Simulation summary

| Formula | Symmetry | Theory | Density of states within about 0.4 eV of the Fermi energy [states/eV per atom] |
|---|---|---|---|
| BaSn2Ge2 | I4/mmm | HSE06 | 0.323 |